| crystal | space group | method | E_f [eV/atom] | expt. |
|---|---|---|---|---|
| Al2TiO5 | P-1 | r²SCAN+rVV10 | -3.36 | Al2TiO5 (Cmcm): formation enthalpy -629.9 kcal/mol (298 K) |
| RbCrO2 | I-42d | r²SCAN+U | -1.85 | - |
| Lu-Cu-In compound Lu2Cu2In | P4/mbm, no. 127 | DFT (r2SCAN) | -0.43 | - |
| AgCrF5 (silver chromium fluoride) | C2/c, no. 15 | DFT (r2SCAN) | -2.34 | - |
| Cs8Mn5F24 | P4/mmm | r²SCAN+U | -2.97 | - |
| Fe-Co-Al compound FeCo4Al3 | Im-3m, no. 229 | DFT (PBE) | -0.45 | - |
| MnO(OH) | Pc, no. 7 | DFT (r2SCAN) | -1.68 | MnO(OH) (monoclinic, P21/c): formation enthalpy -577 kJ/mol (298 K) |
| CuGaBr4 | P-42c | r²SCAN+rVV10 | -0.75 | - |
| YCuGe (yttrium copper germanide) | P63mc, no. 186 | DFT (PBE) | -0.71 | - |
| Cs2PdP2 | Cmcm | DFT (PBE) | -0.55 | - |
| Tl2PtF6 | P-3m1 | r²SCAN+rVV10 | -1.87 | - |
| GaVF4 (gallium vanadium fluoride) | C2/m, no. 12 | DFT (r2SCAN) | -2.69 | - |